r2SCAN run on (101)-oriented NiSb2 surface [No. 58], spin-unpolarized finished: surface energy = 0.62 J/m2
r²SCAN+rVV10 run on CuSe4TlW [No. 82] finished: formation energy = -0.39 eV/atom
HSE06 run on SrHF [P42/mmc] finished: calculated least direct gap = 4.89 eV
r2SCAN run on ZrPt6Sn [Fm-3m] finished: density = 17.58 g/cm³, energy above competing phases = 47 meV/atom, cohesive energy = 6.07 eV/atom, states at Fermi level = 0.20 per eV per atom
r2SCAN run on CO5Y2 [No. 63] finished: binding energy of a hydrogen-like donor = 192.99 meV, orbital radius of a hydrogen-like donor = 3.4 Å, static permittivity that screens a point charge = 12.1
r2SCAN run on SmNi4Si [Cmmm] finished: density = 8.43 g/cm³, energy above competing phases = -52 meV/atom, states at Fermi level = 0.63 per eV per atom
PBEsol run on Si: the Si(001) surface with 2 P, 1 Si and 1 H added, structure 0c6df4 finished: energy from the start = -1.24 eV
PBEsol run on 1.1-micrometre layer of AlP containing 1 × 10¹⁵ dopant atoms per cubic centimetre finished: energy above the binaries = 0.0 meV per atom
r²SCAN+rVV10 run on BaSe2 [No. 15] finished: formation energy = -1.63 eV/atom
rev-vdW-DF2 run on Li2Tl2OBr2 [I4/mmm] finished: calculated least direct gap = 2.67 eV
PBEsol run on Ag2Br4Zn [No. 227] finished: density = 5.59 g/cm³
r²SCAN with spin-orbit coupling run on Be2CuGaTe4 [No. 82] finished: split-off energy of the valence edge in r2SCAN = 0.654 eV, spin splitting at the valence edge in r2SCAN = 0.000 meV, spin splitting at the conduction edge in r2SCAN = 0.000 meV, Rashba coefficient of the conduction edge in r2SCAN = 0.15 eV Å, share of the conduction edge's spins on one axis in r2SCAN = 50 %
r2SCAN run on Ti5SbTe2 [I4/mcm], (111) surface finished: surface energy = 0.85 J/m2
r2SCAN run on Sn3Ti4V [No. 162] finished: volume = 18.6 Å³/atom
r2SCAN run on Al2ErGe2 [No. 164] finished: density = 6.01 g/cm³, energy above competing phases = -10 meV/atom, states at Fermi level = 0.28 per eV per atom [lab value: density = 6.032 g/cm³ (Al2CaSi2 type, X-ray density, powder XRD Rietveld)]
PBE run on LaScSi [No. 129] finished: calculated band gap = 0.00 eV
r2SCAN run on GdY2Pd3 [P4/mmm] finished: volume = 21.6 Å³/atom
r²SCAN+rVV10 run on AgAuO2 [No. 12] finished: density = 10.01 g/cm³, energy above competing phases = 45 meV/atom, cohesive energy = 3.37 eV/atom
r²SCAN+rVV10 run on costibite (CoSSb) finished: formation energy = -0.39 eV/atom
r²SCAN+rVV10 run on Na2S2Sn [No. 62] finished: density = 3.18 g/cm³, energy above competing phases = 41 meV/atom, cohesive energy = 3.37 eV/atom
r²SCAN+rVV10 run on Cu2Se3Si [No. 9] finished: volume = 20.4 Å³/atom
HSE06 run on BeIn2S4 [No. 11] finished: calculated least direct gap = 2.78 eV
r2SCAN run on LuYTi4Si2 [Amm2], (001) surface finished: surface energy = 0.93 J/m2
r2SCAN run on BaCdO3Zn [No. 59] finished: density = 6.86 g/cm³, cohesive energy = 4.08 eV/atom